First-principles data

Crystal; Space group; System; Functional; Volume [Å³ per atom]
InIr₂Y₂; Immm; (100) plane strained biaxially by +3%; HSE06 hybrid DFT; 22.0